{"formula": "InGaZnO4 in the R3m structure with 11.1% Pb occupancy of the In positions (dopant density 1.4×10²¹ cm⁻³)", "case": "Ga and Zn in separate layers, periodic neutral dopants, undoped r2SCAN lattice, site symmetry m", "xc": "r²SCAN", "remark": "not checked against measurements", "net magnetic moment per dopant [μB]": 0.93}